crystal  theory  remark  result
Ba0.5Ca0.5ZrO3/KTaO3 on Ba0.5Ca0.5ZrO3(001)  a dielectric-dependent hybrid+SOC  -  ΔEv (Ba0.5Ca0.5ZrO3 relative to KTaO3) -0.489 eV; computed energy gap of Ba0.5Ca0.5ZrO3 5.555 eV; computed energy gap of KTaO3 3.529 eV
β-(In0.125Ga0.875)2O3/β-AlIn0.5Ga0.5O3 heterostructure, coherently strained to (010)-oriented β-AlIn0.5Ga0.5O3  a dielectric-dependent hybrid+SOC  this method failed a lab check: barrier for holes  ΔEv (β-(In0.125Ga0.875)2O3 relative to β-AlIn0.5Ga0.5O3) 0.059 eV
β-Al0.5In0.25Ga1.25O3/β-Ga2O3 heterostructure, coherently strained to (−201)-oriented β-Al1.25In0.25Ga0.5O3  a dielectric-dependent hybrid+SOC  this method failed a lab check: barrier for holes  ΔEv (β-Al0.5In0.25Ga1.25O3 relative to β-Ga2O3) 0.161 eV
Ge/Hg0.125Mg0.875S on Ge(110)  HSE06+SOC  -  ΔEv (Ge relative to Hg0.125Mg0.875S) 2.640 eV; computed energy gap of Ge 0.716 eV; computed energy gap of Hg0.125Mg0.875S 3.422 eV
CdZnO (18.75% Cd)/ZnO heterostructure, coherently strained to (0001)-oriented ZnO  HSE06+SOC  this method failed a lab check: barrier for holes  ΔEv (Cd0.1875Zn0.8125O relative to ZnO) 0.107 eV
BaTiO3/Ba0.5Ca0.5HfO3 heterostructure, coherently strained to (001)-oriented Ba0.5Ca0.5HfO3  a dielectric-dependent hybrid+SOC  -  ΔEv (BaTiO3 relative to Ba0.5Ca0.5HfO3) 0.804 eV; computed energy gap of BaTiO3 3.048 eV; computed energy gap of Ba0.5Ca0.5HfO3 6.051 eV
β-(In0.25Ga0.75)2O3/β-Al0.75In0.5Ga0.75O3 heterostructure, coherently strained to (−201)-oriented β-Al0.75In0.5Ga0.75O3  a dielectric-dependent hybrid+SOC  this method failed a lab check: barrier for holes  ΔEv (β-(In0.25Ga0.75)2O3 relative to β-Al0.75In0.5Ga0.75O3) 0.051 eV
Al0.1875Ga0.8125N/GaN on GaN(0001)  HSE06+SOC  this method failed a lab check: barrier for holes  ΔEv (Al0.1875Ga0.8125N relative to GaN) -0.138 eV
InGaN (12.5% In)/GaN heterostructure, coherently strained to (0001)-oriented Al0.125Ga0.875N  HSE06+SOC  this method failed a lab check: barrier for holes  ΔEv (In0.125Ga0.875N relative to GaN) 0.159 eV
SrSn0.5Ti0.5O3/KNb0.5Sb0.5O3 on SrTiO3(001)  a dielectric-dependent hybrid+SOC  -  ΔEv (SrSn0.5Ti0.5O3 relative to KNb0.5Sb0.5O3) 0.150 eV; computed energy gap of SrSn0.5Ti0.5O3 5.305 eV; computed energy gap of KNb0.5Sb0.5O3 4.954 eV
AlGaN (50% Al)/AlGaN (62.5% Al) heterostructure, coherently strained to (0001)-oriented Al0.5Ga0.5N  HSE06+SOC  this method failed a lab check: barrier for holes  ΔEv (Al0.5Ga0.5N relative to Al0.625Ga0.375N) 0.073 eV
LaAl0.5Sc0.5O3/KNb0.75Sb0.25O3 heterostructure, coherently strained to (001)-oriented LaAl0.5Sc0.5O3  a dielectric-dependent hybrid+SOC  -  ΔEv (LaAl0.5Sc0.5O3 relative to KNb0.75Sb0.25O3) 0.279 eV; computed energy gap of LaAl0.5Sc0.5O3 6.399 eV; computed energy gap of KNb0.75Sb0.25O3 3.327 eV
BiScO3/BaZrO3 heterostructure, coherently strained to (001)-oriented LaInO3  a dielectric-dependent hybrid+SOC  -  ΔEv (BiScO3 relative to BaZrO3) 0.821 eV; computed energy gap of BiScO3 3.423 eV; computed energy gap of BaZrO3 5.265 eV
β-Al0.5In0.25Ga1.25O3/β-(In0.125Ga0.875)2O3 heterostructure, coherently strained to (−201)-oriented β-Al0.5In0.25Ga1.25O3  a dielectric-dependent hybrid+SOC  this method failed a lab check: barrier for holes  ΔEv (β-Al0.5In0.25Ga1.25O3 relative to β-(In0.125Ga0.875)2O3) 0.030 eV
InAlN (6.25% In)/GaN heterostructure, coherently strained to (0001)-oriented AlN  HSE06+SOC  this method failed a lab check: barrier for holes  ΔEv (In0.0625Al0.9375N relative to GaN) -0.681 eV
MgS/InAlP (50% In) heterostructure, coherently strained to (110)-oriented Ge  HSE06+SOC  -  ΔEv (MgS relative to In0.5Al0.5P) -2.013 eV; computed energy gap of MgS 4.534 eV; computed energy gap of In0.5Al0.5P 2.166 eV
BaZr0.5Sn0.5O3/Sr0.5Pb0.5SnO3 on BaSnO3(001)  a dielectric-dependent hybrid+SOC  -  ΔEv (BaZr0.5Sn0.5O3 relative to Sr0.5Pb0.5SnO3) -0.775 eV; computed energy gap of BaZr0.5Sn0.5O3 6.586 eV; computed energy gap of Sr0.5Pb0.5SnO3 3.108 eV
CdSe/In0.0625Al0.9375As0.125Sb0.875 on Zn0.75Mg0.25Te(110)  HSE06+SOC  -  ΔEv (CdSe relative to In0.0625Al0.9375As0.125Sb0.875) -1.150 eV; computed energy gap of CdSe 1.323 eV; computed energy gap of In0.0625Al0.9375As0.125Sb0.875 1.473 eV
La0.5Bi0.5ScO3/LaScO3 heterostructure, coherently strained to (001)-oriented LaScO3  a dielectric-dependent hybrid+SOC  -  ΔEv (La0.5Bi0.5ScO3 relative to LaScO3) 0.750 eV; computed energy gap of La0.5Bi0.5ScO3 3.846 eV; computed energy gap of LaScO3 6.168 eV
AlGaN (68.75% Al)/AlGaN (56.25% Al) heterostructure, coherently strained to (0001)-oriented GaN  HSE06+SOC  this method failed a lab check: barrier for holes  ΔEv (Al0.6875Ga0.3125N relative to Al0.5625Ga0.4375N) -0.059 eV
β-(Al0.375Ga0.625)2O3/β-Ga2O3 heterostructure, coherently strained to (010)-oriented β-(Al0.375Ga0.625)2O3  a dielectric-dependent hybrid+SOC  this method failed a lab check: barrier for holes  ΔEv (β-(Al0.375Ga0.625)2O3 relative to β-Ga2O3) 0.032 eV
KTaO3/PbHf0.75Sn0.25O3 heterostructure, coherently strained to (001)-oriented PbHf0.75Sn0.25O3  a dielectric-dependent hybrid+SOC  -  ΔEv (KTaO3 relative to PbHf0.75Sn0.25O3) -0.617 eV; computed energy gap of KTaO3 3.541 eV; computed energy gap of PbHf0.75Sn0.25O3 3.569 eV
AlGaN (81.25% Al)/AlGaN (56.25% Al) heterostructure, coherently strained to (0001)-oriented GaN  HSE06+SOC  this method failed a lab check: barrier for holes  ΔEv (Al0.8125Ga0.1875N relative to Al0.5625Ga0.4375N) -0.093 eV
β-Al1.5In0.25Ga0.25O3/β-(Al0.25Ga0.75)2O3 heterostructure, coherently strained to (010)-oriented β-Ga2O3  a dielectric-dependent hybrid+SOC  this method failed a lab check: barrier for holes  ΔEv (β-Al1.5In0.25Ga0.25O3 relative to β-(Al0.25Ga0.75)2O3) -0.280 eV
β-Al0.5In0.5GaO3/β-Al0.25In0.5Ga1.25O3 heterostructure, coherently strained to (001)-oriented β-Al0.5In0.5GaO3  a dielectric-dependent hybrid+SOC  this method failed a lab check: barrier for holes  ΔEv (β-Al0.5In0.5GaO3 relative to β-Al0.25In0.5Ga1.25O3) 0.054 eV
β-(Al0.25Ga0.75)2O3/β-Al1.25In0.25Ga0.5O3 heterostructure, coherently strained to (001)-oriented β-(Al0.25Ga0.75)2O3  a dielectric-dependent hybrid+SOC  this method failed a lab check: barrier for holes  ΔEv (β-(Al0.25Ga0.75)2O3 relative to β-Al1.25In0.25Ga0.5O3) 0.177 eV
BaTiO3/PbHfO3 heterostructure, coherently strained to (001)-oriented BaTiO3  a dielectric-dependent hybrid+SOC  -  ΔEv (BaTiO3 relative to PbHfO3) -0.462 eV; computed energy gap of BaTiO3 3.187 eV; computed energy gap of PbHfO3 3.055 eV
GaAsSb (6.25% Sb)/Zn0.25Cd0.75S0.8125Se0.1875 heterostructure, coherently strained to (110)-oriented Ge  HSE06+SOC  -  ΔEv (GaAs0.9375Sb0.0625 relative to Zn0.25Cd0.75S0.8125Se0.1875) 1.328 eV; computed energy gap of GaAs0.9375Sb0.0625 1.147 eV; computed energy gap of Zn0.25Cd0.75S0.8125Se0.1875 2.071 eV
β-(Al0.125Ga0.875)2O3/β-Ga2O3 heterostructure, coherently strained to (010)-oriented β-Ga2O3  a dielectric-dependent hybrid+SOC  this method failed a lab check: barrier for holes  ΔEv (β-(Al0.125Ga0.875)2O3 relative to β-Ga2O3) 0.022 eV
β-(In0.25Ga0.75)2O3/β-(In0.125Ga0.875)2O3 heterostructure, coherently strained to (001)-oriented β-(In0.25Ga0.75)2O3  a dielectric-dependent hybrid+SOC  this method failed a lab check: barrier for holes  ΔEv (β-(In0.25Ga0.75)2O3 relative to β-(In0.125Ga0.875)2O3) 0.028 eV
AlGaN (81.25% Al)/AlGaN (18.75% Al) heterostructure, coherently strained to (0001)-oriented AlN  HSE06+SOC  this method failed a lab check: barrier for holes  ΔEv (Al0.8125Ga0.1875N relative to Al0.1875Ga0.8125N) -0.646 eV
LaLuO3/LaScO3 on BaSnO3(001)  a dielectric-dependent hybrid+SOC  -  ΔEv (LaLuO3 relative to LaScO3) 0.273 eV; computed energy gap of LaLuO3 6.608 eV; computed energy gap of LaScO3 6.044 eV